Computed values

Task: estimate the PBEsol result for a neutral Li vacancy (site 2 of 2) in Li3CrO4 (lithium chromate(V)) (space group Pmn21, orthorhombic) (32-atom cell).
Answer: net spin magnetisation per cell 2.997 μ_B and largest atomic spin magnetic moment 0.719 μ_B

Q: What does PBE give for a sheet of Bi4S3Te3?
A: The unit-cell parameter a is 4.243 Å, the b-axis lattice constant is 7.357 Å and the out-of-plane distance between the outermost atoms is 7.367 Å.